{"compound": "V3InC2", "space_group": "No. 194", "method": "PET-MAD-S 1.6 (machine-learned potential)", "G_VRH [GPa]": 119.7, "modulus of elasticity (Hill average) [GPa]": 289.0, "elastic modulus C11 [GPa]": 341.7, "elastic modulus C12 [GPa]": 92.01, "elastic modulus C13 [GPa]": 79.30, "elastic modulus C33 [GPa]": 300.4}
{"compound": "Ba2Al3InSe4Te4", "space_group": "Pm", "method": "PET-MAD-S 1.6 (machine-learned potential)", "G_VRH [GPa]": 13.21, "modulus of elasticity (Hill average) [GPa]": 33.69, "maximum zone-centre phonon frequency ω_max of the modelled cell [1/cm]": 395.4, "energy of mixing ΔE_mix (reference states: BaAl2Se2Te2 and BaIn2Se2Te2, both in space group Cccm) [meV atom⁻¹]": 5.710, "Poisson's ratio (Voigt–Reuss–Hill average)": 0.275, "polycrystalline longitudinal sound velocity [km/s]": 3.048}
{"compound": "In4AlSb4As", "space_group": "No. 44", "method": "SevenNet-l3i5 (machine-learned potential)", "G_VRH [GPa]": 14.50, "modulus of elasticity (Hill average) [GPa]": 38.86, "Poisson's ratio (Voigt–Reuss–Hill average)": 0.340, "empirically estimated Vickers hardness [GPa]": 2.189, "polycrystalline longitudinal sound velocity [km/s]": 3.409, "aggregate shear-wave velocity VS [km/s]": 1.676}
{"compound": "ordered Ga0.8Al0.2P", "space_group": "No. 44", "method": "GFN1-xTB (tight binding)", "G_VRH [GPa]": 39.07, "modulus of elasticity (Hill average) [GPa]": 98.58, "Poisson's ratio (Voigt–Reuss–Hill average)": 0.262, "empirically estimated Vickers hardness [GPa]": 5.900, "polycrystalline longitudinal sound velocity [km/s]": 5.933, "aggregate shear-wave velocity VS [km/s]": 3.372}
{"compound": "TaNbWCu", "space_group": "No. 99", "method": "SevenNet-0 (machine-learned potential)", "G_VRH [GPa]": 25.25, "modulus of elasticity (Hill average) [GPa]": 72.49, "elastic modulus C11 [GPa]": 223.5, "elastic modulus C12 [GPa]": 183.4, "elastic modulus C13 [GPa]": 173.3, "elastic modulus C33 [GPa]": 189.5}
{"compound": "Nb2Pd3Pt3", "space_group": "No. 21", "method": "PET-MAD-S 1.6 (machine-learned potential)", "G_VRH [GPa]": 80.11, "modulus of elasticity (Hill average) [GPa]": 211.9, "maximum zone-centre phonon frequency ω_max of the modelled cell [1/cm]": 207.7, "energy of mixing ΔE_mix (reference states: NbPd3 and NbPt3, both in space group I4/mmm) [meV atom⁻¹]": -1.912, "Poisson's ratio (Voigt–Reuss–Hill average)": 0.323, "polycrystalline longitudinal sound velocity [km/s]": 4.581}
{"compound": "Rb2HfCl4Br2", "space_group": "No. 87", "method": "PET-OMat-S+D3(BJ) (machine-learned potential)", "G_VRH [GPa]": 5.58, "modulus of elasticity (Hill average) [GPa]": 14.66, "elastic modulus C11 [GPa]": 23.13, "elastic modulus C12 [GPa]": 6.49, "elastic modulus C13 [GPa]": 10.28, "elastic modulus C33 [GPa]": 17.68}
{"compound": "HRhSe2", "space_group": "No. 31", "method": "rVV10", "G_VRH [GPa]": 22.08, "modulus of elasticity (Hill average) [GPa]": 55.26, "Poisson's ratio (Voigt–Reuss–Hill average)": 0.252}